Simulation summary

formula & system & method & remark & quadrupole coupling C_Q of ¹⁷O [MHz] \\
\hline
InGaZnO4 in a low-density amorphous state at 5.53 g/cm³ & O atom (bonded to 1 In and 2 Ga; 3.13 Å from the defect) at an O vacancy (charge 0; the missing O was bonded to 3 In and 1 Ga; nearest metals In at 1.5 Å, Ga at 1.8 Å, In at 2.6 Å, In at 2.7 Å and Ga at 3.2 Å) & LAK on r2SCAN geometries & such values missed their lab check; a learned potential made the glass; includes a lasting rearrangement of the glass & 3.87 \\